First-principles data

Within PBEsol, the (110) surface plane of tetragonal TiMnAl2 (space group P4/mmm) (7.8 Å thick film) (remark: doubtful) is found to have a workfunction of 4.3 eV.